Simulation summary

PBE+U predicts that rhombohedral Cd3Zn2S3Se2 (R3m, no. 160) has a direction-averaged hole mass mh (harmonic mean) of 0.376 m_e. DFT (PBEsol) gives orthorhombic Li2TaNbO6 (Amm2, no. 38) a direction-averaged hole mass mh (harmonic mean) of 3.106 m_e.